Computed values

Q: What does AM05 give for molybdenum aluminum ruthenium nitride (Mo₄AlRuN₂) in P6̄m2 (superlattice period 2 + 2)?
A: The density of states N(E) averaged over approximately EF ± 0.4 eV is 0.677 states/eV per atom.